Calculated properties

## cubic RbCaIrH6 (space group F-43m)
r2SCAN shifted to the HSE06 gap results
static index of refraction (electronic only): 1.90
high-frequency dielectric constant: 3.60
589 nm refractive index: 1.94
Abbe number Vd: 29
direct-transition absorption onset at α = 1 × 10⁴ cm⁻¹: 4.50 eV
calculated onset–gap separation (E_onset − E_gap): 0.08 eV

## monoclinic KCrP2S7 (space group C2)
r²SCAN results
elastic stiffness C11: 79.2 GPa
elastic stiffness C12: 15.6 GPa
elastic stiffness C13: 8.3 GPa
elastic stiffness C22: 54.0 GPa
elastic stiffness C23: 6.1 GPa
elastic stiffness C33: 24.2 GPa